Computed values

We ran HSE06 on monoclinic C<sub>13</sub>H<sub>17</sub>BrClNO<sub>2</sub> in #4 and found that its theoretical lowest direct bandgap is 5.57 eV and its theoretical electronic band gap E<sub>g</sub> with SOC included is 5.52 eV. We ran r2SCAN on MgIn6Ga8 in R-3 and found that its absorption cross section per particle volume (C<sub>abs</sub>/V) for a small sphere immersed in water, 400 to 700 nm is 4.3 μm²/μm³ and its absorption cross section per particle volume (C<sub>abs</sub>/V) for a small sphere immersed in water, 700 to 1350 nm is 1.3 μm²/μm³. When monoclinic C<sub>6</sub>H<sub>16</sub>BrN in #4 is calculated with r2SCAN+rVV10, the number of electrons in occupied 2p states per C atom is 3.1, the band center ε_2p − E<sub>VBM</sub> of occupied C states is -4.26 eV, the number of electrons in occupied 1s states per H atom is 0.6, the band center ε_1s − E<sub>VBM</sub> of occupied H states is -4.53 eV, the number of electrons in occupied 2p states per N atom is 3.6 and the band center ε_2p − E<sub>VBM</sub> of occupied N states is -7.03 eV. When orthorhombic In<sub>4</sub>Y in #74 is calculated with r2SCAN, the cell volume per atom is 25.0 Å³/atom. As measured, GaSe (phase not stated) has a refractive index of 2.787 (at 10600 nm, in the basal plane) and a refractive index of 2.46 (single crystal, at 5300 nm, along c, 293 K). We ran r2SCAN+rVV10 shifted to the HSE06 gap on gamma′-GaSe and found that its real part of the refractive index at 589 nm with the electric field perpendicular to c is 2.88 and its n<sub>c</sub>(589 nm) is 2.92. When orthorhombic MoNbZr in #74 is calculated with r2SCAN, the bulk resistivity times mean free path along the axis where the product is largest is 12.0 ×10⁻¹⁶ Ω m². We ran r2SCAN+rVV10 shifted to the HSE06 gap on orthorhombic Cl<sub>2</sub>I<sub>2</sub>Tc in #71 and found that its theoretical onset energy in excess of the band gap E<sub>g</sub> is 0.25 eV, its optical absorption edge at 10 μm⁻¹ (direct transitions only) is 2.19 eV, its linear absorption coefficient (direct transitions, 589 nm) is 7.0 per μm and its ideal solar cell efficiency for a 0.5 μm thick absorber with direct absorption only is 22.3 %. We ran r2SCAN + spin-orbit coupling on ScGeNbO6 in P42nm and found that its hole-band spin splitting is 0.00 meV and its conduction band spin-splitting energy is 0.00 meV. We ran r2SCAN on orthorhombic Li<sub>2</sub>O<sub>3</sub>Si in #36 and found that its number of electrons in occupied 3p states per Si atom is 0.9, its band center ε_3p − E<sub>VBM</sub> of occupied Si states is -4.07 eV, its number of electrons in occupied 2p states per O atom is 5.2 and its band center ε_2p − E<sub>VBM</sub> of occupied O states is -2.27 eV. We ran r2SCAN on ZrVW in Imma and found that its ΔE<sub>f</sub> is -0.07 eV per atom. We ran r2SCAN on orthorhombic Ge<sub>3</sub>Ru<sub>2</sub>Y in #63 and found that its unscreened Drude ħω_p is 3.21 eV, its lowest bare plasma energy over all polarisations is 2.53 eV, its lowest volume plasmon energy E<sub>p</sub> is 18.64 eV, its absorptance averaged over the solar spectrum in the opaque limit is 50 %, its T<sub>lum</sub> (film thickness 10 nm) is 27 % and its width of the hyperbolic region is 0.00 eV. We ran r2SCAN+rVV10 on orthorhombic InTe<sub>3</sub> in #63 and found that its electric field gradient (EFG) V<sub>zz</sub> at indium nuclei is -11.0 ×10²¹ V/m², its asymmetry parameter of the electric field gradient at In is 0.02, its magnitude of the In quadrupole coupling constant is 206 MHz and its highest ν<sub>NQR</sub>(In) is 34.3 MHz.